Crystal  Symmetry  System  Method  Mean atomic volume [Å³ per atom]
ordered GaTe0.25Se0.5S0.25  P3m1  P3m1 ordering, 25% unlike pairs  MACE-MPA-0+D3(BJ) (machine-learned potential)  25
Zr4AgCu  C2/m  -  DFT (PBEsol)  20
Ba2CuS3  P-6  -  SevenNet-0 (machine-learned potential)  36
ordered Sn0.5Ge0.5S1.5Se0.5  P1  biaxially strained by +1.5% in the (001) plane  rSCAN  28